First-principles data

Crystal  Symmetry  System  Functional  Remark  Result
Pd2Si  P-62m  zinc replacing silicon, lowest-energy inequivalent site, rich limits bounded by the elemental phases or spontaneous vacancy formation, competing compounds not considered  DFT-r2SCAN  not checked against measurements  solution energy of Zn under Pd-rich conditions, relative to bulk Zn -1.63 eV; solution energy of Zn under Si-rich conditions, relative to bulk Zn 0.45 eV
TaN  P-62m  beryllium replacing nitrogen  optB86b-vdW on r2SCAN geometries  not checked against measurements; may not be converged with the cell's size  solution energy of Be relative to bulk Be and N2 5.17 eV
Y atom dissolved interstitially in amorphous Ru70Ta30  -  geometry-optimized from the largest cavities, site average  DFT-r2SCAN  not checked against measurements; a learned potential made the glass  solution energy referenced to bulk Y 0.89 eV; saddle-point solution energy of the lowest-barrier hop vs. bulk Y 2.81 eV
an extra Y atom in amorphous In2O3  -  charge +3, Fermi level at mid-gap, mean over cells' lowest sites  DD-PBE0 on r2SCAN geometries  not checked against measurements; a learned potential made the glass  solution energy relative to a free Y atom -13.39 eV
NbC  Fm-3m  germanium replacing niobium  RPBE on r2SCAN geometries  not checked against measurements; the ideal crystal is unstable in this method  solution energy of Ge relative to bulk Ge and bulk Nb 4.45 eV
Ti atom dissolved interstitially in amorphous Ti38B25N37  -  geometry-optimized from the largest cavities, site average  DFT-r2SCAN  not checked against measurements; a learned potential made the glass; the glass settled further at some sites  solution energy referenced to bulk Ti -1.65 eV
NbSi2  P6222  Bi on Si's site, rich limits set by the pure elements or spontaneous vacancies, ignoring other compounds  optB86b-vdW on r2SCAN geometries  not checked against measurements  solution energy of Bi under Nb-rich conditions, relative to bulk Bi 1.99 eV; solution energy of Bi under Si-rich conditions, relative to bulk Bi 2.79 eV
TaB2  P6/mmm  Bi on Ta's site  DFT-r2SCAN  not checked against measurements; the ideal crystal is unstable in this method  solution energy of Bi relative to bulk Bi and bulk Ta 8.94 eV
TiAl3  I4/mmm  rhenium replacing titanium  optB86b-vdW on r2SCAN geometries  not checked against measurements  solution energy of Re relative to bulk Re and bulk Ti 0.58 eV
WC  P-6m2  bismuth replacing tungsten, element-rich limits at μi = μi(pure element) or where a vacancy formation energy reaches zero, other compounds neglected  RPBE on r2SCAN geometries  not checked against measurements  solution energy of Bi under W-rich conditions, relative to bulk Bi 8.15 eV; solution energy of Bi under C-rich conditions, relative to bulk Bi 7.75 eV
Ni2Al3  P-3m1  argon trapped by the nickel vacancy, Ar next to 6 Al and 1 Ni, host Al displaced off the lattice sites, including the vacancy's formation, Ar taken from Ar gas, removed Ni referred to the pure element  RPBE on rescaled r2SCAN geometries  not checked against measurements  solution energy E_sol excluding zero-point energy 7.11 eV; solution energy E_sol with r²SCAN ZPE 7.14 eV
amorphous MgSiO3  -  one H2O molecule, at one cell's lowest site, centred 2.22 Å from the nearest atom of the undisturbed glass, closest contact H to O 1.68 Å  PBE0-D3(BJ) on r2SCAN+rVV10 geometries  not checked against measurements; a learned potential made the glass; for the intact gas, which may also react with the glass  energy of solution from the gas phase (negative if energetically favourable) -1.31 eV